DFT results

Calculations on Pt on Al's site in InAl7N8 (Cm) (an ordered alloy, on the 2a site with 4 N neighbours at a mean 1.91 Å) with DFT-r2SCAN yield a distance between Pt and its nearest neighbor N in the +2 charge state of 2.00 angstrom, a displacement of Pt from the lattice site in charge state +2 of 0.01 angstrom, a distance between Pt and its nearest neighbor N in the +1 charge state of 2.03 angstrom, a displacement of Pt from the lattice site in charge state +1 of 0.02 angstrom, a distance between Pt and its nearest neighbor N in the 0 charge state of 2.13 angstrom and a displacement of Pt from the lattice site in charge state 0 of 0.08 angstrom.